With r²SCAN, we obtain for neutral antisite In on the Ga sublattice in InGaAl2N4 (Pm) (32-atom cell) a calculated width of the largest electronic gap close to EF of 2.296 eV and a calculated HOMO-LUMO gap of 2.296 eV. With MACE-MPA-0+D3(BJ) (machine-learned potential), we obtain for a neutral N interstitial in SnGe3Si2N8 (Pm) (28-atom cell, from the pure elements) a formation energy E_f of 3.58 eV.